DFT results

When a bilayer of WSiGeN4 (N-Si-N-W-N-Ge-N from the bottom) on WSiGeN4 (N-Ge-N-W-N-Si-N from the bottom) sliding from AbBcBbA BcCaCcB to AbBcBbA CaAbAaC stacking (sites lettered from the bottom, anions in capitals) is calculated with DFT-LDA (remark: the same calculation in r2SCAN+rVV10 missed its lab check), the domain wall (DW) width (shear type, Frenkel-Kontorova estimate) is 7.21 nm.